ScTi5Co6 (001) [Immm, no. 71], 6.3 Å slab by DFT (PBEsol) → largest spin moment on one atom 0.000 μB
rhombohedral NdOF by N12 → largest spin moment on one atom 2.881 μB